1. orthorhombic VCrW$_{6}$ in Pmmn, superlattice, 2/2 stacking: DFT (r2SCAN) Cr–neighbour distance averaged over the 8 closest atoms 2.678 Å